First-principles data

| formula | symmetry | functional | mean atomic volume [Å^3/atom] |
|---|---|---|---|
| CoScZrO₅ | Pbam | r2SCAN+U | 10.5 |
| Ba₂TiSiP₄ | C2 | r2SCAN meta-GGA | 26.8 |
| NbPdZn₂ | P4mm | r2SCAN meta-GGA | 15.0 |
| FePdAs | I-4m2 | r2SCAN meta-GGA | 16.2 |